Calculated properties

According to PBEsol on HSE06 geometries, a pair made of scandium at the hafnium position and yttrium at the hafnium position in monoclinic hafnium oxide (charge -1, spin 1/2, about C1 symmetry, nucleus: Sc with 7 O at 2.06 to 2.26 Å, part of the defect, 2.15 Å from the atom with the most spin) (remark: this charge is never the stable one) has a local spin population from Voronoi analysis of -0.010 electrons.
At the PBEsol on HSE06 geometries level, a pair made of nitrogen at the oxygen position and silicon at the zirconium position in monoclinic zirconia (charge 0, spin 1/2, on the O site with 4 Zr at a mean 2.21 Å, about C1 symmetry, nucleus: Si with 3 O at 1.65 to 1.70 Å and 1 N at 1.77 Å, part of the defect, 1.77 Å from the atom with the most spin) (remark: this charge is never the stable one) shows a local spin population from Voronoi analysis of -0.001 electrons.
At the PBEsol on HSE06 geometries level, scandium at the tin position in tetragonal rutile tin dioxide (charge +1, spin 1, about C2v symmetry, nucleus: Sn with 6 O at 2.06 to 2.08 Å, 3.61 Å from the atom with the most spin, mean of 4 alike) (remark: not a gapped ground state in this method) shows a local spin population from Voronoi analysis of -0.001 electrons.
According to r2SCAN on HSE06 geometries, a pair made of fluorine at the oxygen position and nitrogen at the oxygen position in hafnon (hafnium silicate) (charge +1, spin 1/2, about Cs symmetry, nucleus: Hf with 6 O at 2.03 to 2.23 Å, 1 N at 2.28 Å and 1 F at 2.31 Å, 2.28 Å from the atom with the most spin) has a local spin population from Voronoi analysis of -0.012 electrons.
According to PBEsol on HSE06 geometries, substitutional tungsten in c-silicon (charge -1, spin 1/2, about D2d symmetry, nucleus: Si with 4 Si at 2.35 to 2.36 Å, 3.87 Å from the atom with the most spin, mean of 4 alike) has a local spin population from Voronoi analysis of 0.022 electrons.
At the r2SCAN on HSE06 geometries level, a pair made of boron at the silicon position and carbon on the silicon site in 4H-silicon carbide in P6₃mc, No. 186 (4H polytype, charge 0, spin 1/2, on the quasi-cubic site of Si and the quasi-cubic site of Si, about C1 symmetry, nucleus: C with 4 Si at 1.88 to 1.90 Å, 2.94 Å from the atom with the most spin) shows a local spin population from Voronoi analysis of 0.046 electrons.
At the HSE06 level, gold at the aluminum position in sapphire (alumina) (charge -1, spin 1/2, about C1 symmetry, nucleus: Au with 6 O at 2.05 to 2.42 Å, part of the defect and with the most spin) shows a local spin population from Voronoi analysis of 0.572 electrons, a Ns↑ − Ns↓ in the atom's PAW sphere of -0.011 electrons, an atomic p spin population ρp (PAW sphere) of 0.002 electrons and a d-projected spin magnetization within the atom's PAW sphere of 0.574 electrons.
According to r2SCAN on HSE06 geometries, a pair made of aluminum at the silicon position and hafnium at the silicon position in β-silicon nitride (charge 0, spin 1/2, about Cs symmetry, nucleus: Si with 4 N at 1.71 to 1.72 Å, 1.72 Å from the atom with the most spin) has a local spin population from Voronoi analysis of 0.003 electrons.
At the PBEsol on HSE06 geometries level, a pair made of nitrogen at the oxygen position and a vacancy on the lanthanum sublattice in hexagonal lanthanum oxide in P3̄m1, No. 164 (charge -3, spin 1/2, on the O site with 6 La at a mean 2.73 Å, about C1 symmetry, nucleus: La with 6 O at 2.28 to 2.84 Å and 1 N at 2.73 Å, 2.73 Å from the atom with the most spin, mean of 2 alike) shows a local spin population from Voronoi analysis of -0.002 electrons.
According to r2SCAN on HSE06 geometries, a pair made of substitutional aluminum and substitutional oxygen in diamond (carbon) (charge -2, spin 1/2, about C1 symmetry, nucleus: C with 4 C at 1.53 to 1.55 Å, 2.31 Å from the atom with the most spin) has a local spin population from Voronoi analysis of 0.046 electrons.
At the r2SCAN on HSE06 geometries level, a pair made of sulfur at the phosphorus position and a vacancy on the indium sublattice in zinc-blende indium phosphide in F4̄3m, No. 216 (charge 0, spin 1, about Cs symmetry, nucleus: In with 4 P at 2.54 to 2.56 Å, 2.55 Å from the atom with the most spin, mean of 2 alike) (remark: the ground state is unsure) shows a local spin population from Voronoi analysis of 0.001 electrons.
At the HSE06 level, a pair made of calcium at the gallium position and manganese at the gallium position in wurtzite gallium nitride in P6₃mc, No. 186 (charge -1, spin 2, about Cs symmetry, nucleus: Ga with 4 N at 1.94 to 1.95 Å, 3.12 Å from the atom with the most spin, mean of 2 alike) shows a local spin population from Voronoi analysis of 0.003 electrons, a Ns↑ − Ns↓ in the atom's PAW sphere of 0.002 electrons and an atomic p spin population ρp (PAW sphere) of 0.001 electrons.
According to HSE06, a pair made of sulfur at the arsenic position and a vacancy on the gallium sublattice in zinc-blende gallium arsenide in F4̄3m, No. 216 (charge 0, spin 1, about Cs symmetry, nucleus: Ga with 4 As at 2.46 to 2.48 Å, 4.5 Å from the atom with the most spin, mean of 2 alike) (remark: the ground state is unsure) has a local spin population from Voronoi analysis of 0.034 electrons, a Ns↑ − Ns↓ in the atom's PAW sphere of 0.002 electrons, an atomic p spin population ρp (PAW sphere) of 0.021 electrons and a d-projected spin magnetization within the atom's PAW sphere of 0.005 electrons.
According to r2SCAN on HSE06 geometries, a pair made of carbon at the oxygen position and silicon at the hafnium position in ordered Hf₀.₅Zr₀.₅O₂ in Pc, No. 7 (polar orthorhombic phase, Hf and Zr in alternate (001) planes, charge +1, spin 1/2, on the O site with 2 Hf and 1 Zr at a mean 2.11 Å, about C1 symmetry, nucleus: Zr with 7 O at 2.02 to 2.87 Å and 1 C at 2.45 Å, 2.45 Å from the atom with the most spin) has a local spin population from Voronoi analysis of -0.012 electrons.
At the r2SCAN on HSE06 geometries level, a pair made of the vacancy and interstitial hydrogen in alpha-germanium (at the measured lattice, charge -2, spin 1/2, about Cs symmetry, nucleus: Ge with 4 Ge at 2.45 to 2.46 Å, 4.31 Å from the atom with the most spin, mean of 2 alike) (remark: probably depends on the cell's size; sensitive to the k-mesh) shows a local spin population from Voronoi analysis of 0.017 electrons.
At the DD-PBE0 on HSE06 geometries level, S on P's site next to a vacancy of Ga in zinc-blende GaP in F-43m (charge -1, spin 1/2, about Cs symmetry, nucleus: P with 4 Ga at 2.36 to 2.38 Å, 3.95 Å from the atom with the most spin, mean of 2 alike) shows a local spin population from Voronoi analysis of 0.024 electrons.